Calculations on an O atom (bonded to 2 In and 1 Ga; 3.80 Å from the defect) at an O vacancy with one H 4.1 Å away (charge +1; as H on metal; the missing O was bonded to 3 Ga; the metals nearest to the vacant site are Ga at 2.2 Å, Ga at 2.6 Å, Ga at 2.9 Å, Ga at 3.1 Å and Ga at 3.1 Å) in a-InGaO (In:Ga = 1:5) with LAK on r²SCAN geometries (remark: such values missed their lab check; a learned potential made the glass) yield a quadrupole coupling C_Q of ¹⁷O of 4.22 MHz.
With PBEsol, we obtain for a 6-atom aluminum cluster adsorbed on θ-TaN(0001) whose next N sites are all filled by NH (most stable flat-lying geometry) (remark: the flat form may be barely stable, or a saddle; an idealized termination) a shortest Al-Al distance within the cluster of 2.96 Å, a shortest distance to a surface N atom of 1.98 Å, a net Bader charge on the cluster of 6.10 e and an adhesion energy against the free cluster frozen in this shape (positive if bound) of 7.51 eV.
Calculations on the band of the Si-H stretch of SiH bonded to three Si (one mode per cell) at the reacting site before the step Cl* + H* → HCl(g) (at neighbouring atoms of two dimers in one row (Si-Cl and Si-H)) on otherwise clean Si0.75Ge0.25(001)-2×1 (2.4 nm² cell) with r²SCAN+rVV10 yield a harmonic wavenumber of 2178 cm-1, an anharmonic wavenumber (Morse estimate) of 2099 cm-1 and a harmonic wavenumber with D in place of H of 1567 cm-1.
Calculations on Pt on In's site in zinc-blende InP [F-43m] (charge +1, spin 1, about Cs symmetry, nucleus: P with 1 Pt at 2.36 Å and 3 In at 2.60 to 2.61 Å, 2.36 Å from the atom with the most spin) with PBEsol on HSE06 geometries (remark: the ground state is unsure) yield a net spin on the atom (in its Voronoi cell) of 0.229 electrons.
With r²SCAN+rVV10, we obtain for perovskite (SrHfO3)_8 containing 1 substitutional C at Hf positions (stress-free, space group P1, pseudocubic axes a ≤ b ≤ c) (remark: not checked against measurements; includes local shifts around the defects) a mean polar displacement of Hf along a of 0.036 Å, a mean polar displacement of Hf along b of 0.028 Å, a mean polar displacement of Hf along c of 0.052 Å and an ionic polarization from formal charges of 24.3 μC/cm².
With HSE06, we obtain for a defect pair of a substitutional In dopant and a substitutional S dopant (In_Ge–S_Ge) in Ge (at the measured lattice, charge 0, spin 1/2, about C3v symmetry, nucleus: Ge with 4 Ge at 2.45 to 2.46 Å, 9.8 Å from the atom with the most spin, mean of 3 alike) (remark: the cell is far too small for this state; sensitive to the k-mesh; rough, as it's sensitive to the k-mesh; the isotropic part lacks core polarization) an isotropic ⁷³Ge hyperfine coupling a of -6.21 MHz and an axial ⁷³Ge hyperfine coupling b (A∥ = a + 2b) of -0.09 MHz.
With r²SCAN+rVV10 on rev-vdW-DF2 geometries, we obtain for an ordered monolayer of the thiol C12H23F3S (R-SH → RS* + H*, R = 12,12,12-trifluorododecyl, H* on a surface anion) on pristine AlN(10-10) (remark: this kind of calculation missed its lab check) a packing density with the lowest energy per molecule (out of 2.59, 3.24 and 4.32) of 3.24 molecules/nm².
With r²SCAN on HSE06 geometries, we obtain for a defect pair of a substitutional Ga impurity at the Sn site and a substitutional Nb impurity at the Sn site (Ga_Sn–Nb_Sn) in tetragonal rutile SnO2 (charge +1, spin 1/2, about Cs symmetry, nucleus: O with 1 Ga at 1.96 Å and 2 Sn at 2.09 to 2.10 Å, 2.78 Å from the atom with the most spin, mean of 2 alike) (remark: in a test radical the isotropic part was over 25% off the all-electron value) an isotropic ¹⁷O hyperfine coupling a of -5.77 MHz and an axial ¹⁷O hyperfine coupling b (A∥ = a + 2b) of -8.12 MHz.